Calculated properties

compound	symmetry	system	functional	remark	result
Ti3O	No. 63	-	PBEsol	-	formation energy from the elements -1.2 eV/atom
V2InN	R-3m	-	HSE03	-	atomic volume 13 Å3/atom
Ca4AsTe2Cl	I4/mmm	-	BLYP	doubtful	electron effective mass 0.40 m₀
InCdBiBr6	No. 149	-	r2SCAN	-	atomic volume 36 Å3/atom
YGe2TaO8	I-4	-	r2SCAN	-	directional harmonic mean hole mass ⟨1/mh*⟩⁻¹ 1.585 m₀
Ba3P2O2Se6	No. 164	under biaxial strain of +0.75% in the (0001) plane	PBEsol	-	strain energy Es 0.480 meV atom⁻¹; half-trace of the in-plane stress tensor (compression negative) 0.376 GPa
AgInSn2	P4/mmm	-	PET-MAD-S 1.6 (machine-learned potential)	-	atomic volume 24 Å3/atom
TiBiS2	P-6m2	-	HSE06	-	DOS near EF (about ±0.2 eV) 0.152 states/eV per atom; spin polarization P close to the Fermi level 16.17 %; highest spin moment of any atom 0.731 μ_B
TaAl2	No. 123	-	TPSS	-	DOS near EF (about ±0.4 eV) 0.645 states/eV per atom
NbRuIrMo	Pmmm	-	LDA	doubtful: it includes the strain energy of another functional's geometry	formation energy from the elements -0.2 eV/atom
TiSi	P4/mmm	-	MS2	-	atomic volume 14 Å3/atom
chalcopyrite CuBSe2	I-42d	+1.5% biaxial strain in the (001) plane	r2SCAN	-	strain energy Es 3.151 meV atom⁻¹; half-trace of the in-plane stress tensor (compression negative) 1.950 GPa
Be5Zn	No. 216	-	TPSS	-	DOS near EF (about ±0.2 eV) 0.114 states/eV per atom
CsIn4Cl5	No. 87	-	HSE06	-	calculated lowest direct band-gap energy E_dir 2.984 eV
Ga2SnGeSe2	R3m	-	r2SCAN+rVV10	-	atomic volume 26 Å3/atom
Cu2ZnSnS3Se	No. 1	ε_[010] = -1%, uniaxial	PET-OMAD-S+D3(BJ) (machine-learned potential)	-	lowest ω_opt(Γ) (< 0 if imaginary) 63.18 cm⁻¹
In5P4As	R3m	-	PBEsol	-	Debye temperature ΘD from the average sound velocity 281.1 K
Zr2HfN	No. 194	-	PET-OMAD-S (machine-learned potential)	-	bulk elastic modulus 122 GPa
YAgSe2	No. 113	-	r2SCAN+D3(BJ)-ATM	-	atomic volume 24 Å3/atom
Sr2AgMg	No. 123	-	MACE-MPA-0 (machine-learned potential)	-	atomic volume 34 Å3/atom
Al2CTe	I-42d	-	r2SCAN	-	density 4.310 g/cc; mean NN distance 2.175 Å; a 5.450 Å; c lattice constant 10.04 Å; average of the 4 shortest interatomic distances from the Te site 2.717 Å
In2AsSb	No. 25	-	PET-MAD-S 1.6 (machine-learned potential)	-	formation energy from the elements -0.3 eV/atom
Lu2Y2GaN5	No. 166	-	HSE06	-	atomic volume 13 Å3/atom
Lu2TeSeH2	No. 187	m/n superlattice, m = 1, n = 1	LDA	-	atomic volume 16 Å3/atom